Simulation summary

Calculations on SiMe3(OMe) adsorbed on dried amorphous SiO2, with strained, exposed Si and 1.4 free OH per nm² (coverage 0.69 per nm², intact) with r2SCAN+rVV10 in VASP (remark: this method missed its lab check; one small patch, and a learned potential made the glass; the surface is metastable, as it has a lower form) yield an adsorption energy (negative if bound) of -1.55 eV.